AuRuF6 [R-3], (11-20) surface, ending in F over F, F and AuRu / r2SCAN / surface relaxation Δz of the outer F atoms (relative to the slab center, outward positive) -0.73 angstrom
TlFe2S3 [P21/m], (10-1) surface, ending in Tl over S / r2SCAN / surface relaxation Δz of the outer Tl atoms (relative to the slab center, outward positive) -0.51 angstrom
Fe7P6O24 (010) surface [No. 2], O (out of FeO3) termination above FeO2 (out of FeO3) and P / r2SCAN+U / surface relaxation Δz of the outer O atoms (relative to the slab center, outward positive) -0.14 angstrom
TiP [P63/mmc], (0001) surface, ending in half a plane of P over Ti / r2SCAN / surface relaxation Δz of the outer P atoms (relative to the slab center, outward positive) -0.04 angstrom
α-tellurium(IV) oxide (101) surface [No. 92], Te termination above O / r2SCAN / surface relaxation Δz of the outer Te atoms (relative to the slab center, outward positive) -0.17 angstrom
Cu3Mg2Si (10-11) surface [No. 194], half a plane of Si termination above MgCu / r2SCAN / surface relaxation Δz of the outer Si atoms (relative to the slab center, outward positive) -0.16 angstrom
AlPd5Ge (100) surface [No. 123], half a plane of Pd2Al termination above Pd3Ge / r2SCAN / surface relaxation Δz of the outer Pd atoms (relative to the slab center, outward positive) -0.11 angstrom / surface relaxation Δz of the outer Al atoms (relative to the slab center, outward positive) -0.50 angstrom
Au2Tm (110) surface [No. 139], Au2Tm termination above Au2Tm / r2SCAN / surface relaxation Δz of the outer Tm atoms (relative to the slab center, outward positive) 0.00 angstrom / surface relaxation Δz of the outer Au atoms (relative to the slab center, outward positive) -0.05 angstrom